Computed values

Calculations on electron transport in cubic double perovskite Ba2BiTaO6 with r2SCAN+SOC yield a thermoelectric power (TEP) at 900 K with doping of 1e+18 per cubic centimetre of -704 uV/K, a thermoelectric power (TEP) at 900 K with doping of 1e+19 per cubic centimetre of -506 uV/K, a thermoelectric power (TEP) at 900 K with doping of 1e+20 per cubic centimetre of -311 uV/K and a thermoelectric power (TEP) at 900 K with doping of 1e+21 per cubic centimetre of -137 uV/K.
Calculations on electron transport in Ba2SrF6 (Immm, no. 71) with HSE06+SOC yield a thermoelectric power (TEP) at 600 K with doping of 1e+18 per cubic centimetre of -496 uV/K, a thermoelectric power (TEP) at 600 K with doping of 1e+19 per cubic centimetre of -300 uV/K and a thermoelectric power (TEP) at 600 K with doping of 1e+20 per cubic centimetre of -126 uV/K.
Calculations on positive charge carriers (holes) in Y2GeNbN5 (Cmc21, no. 36) with HSE06+SOC yield a thermoelectric power (TEP) at 900 K with doping of 1e+18 per cubic centimetre of 629 uV/K, a thermoelectric power (TEP) at 900 K with doping of 1e+19 per cubic centimetre of 459 uV/K, a thermoelectric power (TEP) at 900 K with doping of 1e+20 per cubic centimetre of 269 uV/K and a thermoelectric power (TEP) at 900 K with doping of 1e+21 per cubic centimetre of 119 uV/K.
With r²SCAN, we obtain for InAs3O9 (Cc, no. 9) (remark: signs depend on the cell's orientation) a linear electro-optic coefficient r53 of 0.23 pm/V, a linear electro-optic coefficient r21 of -0.22 pm/V, a linear electro-optic coefficient r62 of 0.20 pm/V and a linear electro-optic coefficient r31 of 0.19 pm/V.
Calculations on In6TeO12 (R-3) with r²SCAN yield a root-mean-square displacement of indium along the c axis at 298 K of 0.067 Å, a √⟨u_⊥c²⟩ of In at 298 K of 0.070 Å, a root-mean-square displacement of tellurium along the c axis at 298 K of 0.055 Å, a √⟨u_⊥c²⟩ of Te at 298 K of 0.053 Å, a root-mean-square displacement of oxygen along the c axis at 298 K of 0.077 Å and a √⟨u_⊥c²⟩ of O at 298 K of 0.084 Å.
With HSE06, we obtain for positive charge carriers (holes) in Ca2Bi2O5 (P-1, no. 2) a thermoelectric power (TEP) at 900 K with doping of 1e+18 per cubic centimetre of 759 uV/K, a thermoelectric power (TEP) at 900 K with doping of 1e+19 per cubic centimetre of 561 uV/K, a thermoelectric power (TEP) at 900 K with doping of 1e+20 per cubic centimetre of 362 uV/K and a thermoelectric power (TEP) at 900 K with doping of 1e+21 per cubic centimetre of 160 uV/K.
Calculations on α-MnSe (Fm-3m) with r²SCAN yield a manganese phonon band centre of 123 cm^-1 and a selenium phonon band centre of 129 cm^-1.
Calculations on electrons in Al2Si2O7 (C2/m) with HSE06+SOC yield a thermoelectric power (TEP) at 600 K with doping of 1e+18 per cubic centimetre of -472 uV/K, a thermoelectric power (TEP) at 600 K with doping of 1e+19 per cubic centimetre of -277 uV/K and a thermoelectric power (TEP) at 600 K with doping of 1e+20 per cubic centimetre of -109 uV/K.
With r²SCAN, we obtain for BaSn(AsO4)2 (P-3, no. 147) an electron–LO-phonon coupling constant αe of 3.17, a conduction-band polaron binding energy of 132 meV, an electron polaron effective mass of 0.92 mₑ, an αh of 6.98 and an average LO phonon energy of 40 meV.
Calculations on positive charge carriers (holes) in CdZnTeSe (R3m, no. 160) with r2SCAN+SOC yield a thermoelectric power (TEP) at 300 K with doping of 1e+18 per cubic centimetre of 379 uV/K, a thermoelectric power (TEP) at 300 K with doping of 1e+19 per cubic centimetre of 197 uV/K, a thermoelectric power (TEP) at 300 K with doping of 1e+20 per cubic centimetre of 90 uV/K and a thermoelectric power (TEP) at 300 K with doping of 1e+21 per cubic centimetre of 29 uV/K.
Calculations on BaTm2S4 (Pnma, no. 62) with r2SCAN and r2SCAN+rVV10 yield a maximum polar LO phonon wavenumber of 337 cm^-1.
With r2SCAN+U, we obtain for MgCrV(PO4)2F2 (P-1, no. 2) (at a temperature of 600 K) a median mean free path of heat-carrying phonons of 5.2 nm, a median phonon group velocity (heat-carrying modes) of 3.5 km s⁻¹ and a median τ of heat-carrying phonons of 1.6 ps.
With r²SCAN, we obtain for TeO2 (C2, no. 5) (remark: signs depend on the cell's orientation) a linear electro-optic coefficient r43 of -12.3 pm/V, a linear electro-optic coefficient r22 of -7.16 pm/V, a linear electro-optic coefficient r61 of -6.76 pm/V, a linear electro-optic coefficient r41 of -5.35 pm/V, a linear electro-optic coefficient r63 of -3.97 pm/V and a linear electro-optic coefficient r32 of -3.32 pm/V.
With HSE06, we obtain for electron transport in orthorhombic Sc2Mo3O12 a thermoelectric power (TEP) at 300 K with doping of 1e+18 per cubic centimetre of -609 uV/K, a thermoelectric power (TEP) at 300 K with doping of 1e+19 per cubic centimetre of -411 uV/K, a thermoelectric power (TEP) at 300 K with doping of 1e+20 per cubic centimetre of -215 uV/K and a thermoelectric power (TEP) at 300 K with doping of 1e+21 per cubic centimetre of -57 uV/K.
With HSE06+SOC, we obtain for electron transport in weberite-type La3NbO7 (Pnma, no. 62) a thermoelectric power (TEP) at 300 K with doping of 1e+18 per cubic centimetre of -665 uV/K, a thermoelectric power (TEP) at 300 K with doping of 1e+19 per cubic centimetre of -466 uV/K, a thermoelectric power (TEP) at 300 K with doping of 1e+20 per cubic centimetre of -270 uV/K and a thermoelectric power (TEP) at 300 K with doping of 1e+21 per cubic centimetre of -82 uV/K.
Calculations on CaNbF6 (C2/m, no. 12) with r²SCAN yield an E_above_hull of 28 meV atom⁻¹, a cohesive energy (E_coh) of 5.35 eV/atom and a density of 2.72 g/cc.
With r²SCAN, we obtain for Ca2LaTaO6 (Pc, no. 7) (remark: signs depend on the cell's orientation) a piezoelectric constant e11 of 0.21 C m⁻², a piezoelectric constant e12 of -0.58 C m⁻², a piezoelectric constant e13 of -0.15 C m⁻², a piezoelectric constant e15 of -0.09 C m⁻², a piezoelectric constant e24 of -0.15 C m⁻² and a piezoelectric constant e26 of -0.07 C m⁻².
With r²SCAN, we obtain for Lu3AlO6 (Cmc21, no. 36) (at a temperature of 600 K) a lattice thermal conductivity along the a axis within a single 100 nm grain of 2.1 W/mK, a κL ∥ b (within one 100 nm grain) of 1.9 W/mK and a c-axis κph within one 100 nm crystallite of 2.8 W/mK.
Calculations on SrCdB2O5 (C2/c) (at 300 K) with r²SCAN yield a cubic anharmonic force as a percentage of the harmonic force at classical thermal displacements of 14, a percentage share of four-phonon interactions in the scattering of heat-conducting phonons of 13 and a percentage contribution of tunneling to thermal conductivity of 19.
With r²SCAN, we obtain for InSb4F13 (I-4, no. 82) a highest lattice vibrational frequency of 582 cm^-1 and a frequency of the highest longitudinal optical (LO) mode at the Γ point of 582 cm^-1.
Calculations on BiSc2IrO8 (Cmmm, no. 65) with r2SCAN and HSE06 yield a maximum polar LO phonon wavenumber of 768 cm^-1.
Measurements on CeO2 (Fm-3m) find a static permittivity of 26 (cubic). Calculations on ceria (CeO2) (Fm-3m, no. 225) with r²SCAN yield an average static dielectric constant of 27.9, an average polar optical phonon (POP) energy of 67 meV and an average phonon energy ⟨ħω⟩ of 37 meV.
Calculations on CuMnP2O7 (C2, no. 5) with r2SCAN+U (remark: without LO-TO splitting) yield a highest Γ-point phonon frequency of 1123 cm^-1.
Calculations on NiPS3 (R-3, no. 148) (at a temperature of 600 K) with r2SCAN+rVV10 yield a lattice thermal conductivity κL in the a direction of 5.9 W/mK, a lattice contribution to the b-axis thermal conductivity of 5.9 W/mK and a c-axis lattice thermal conductivity of 0.93 W/mK.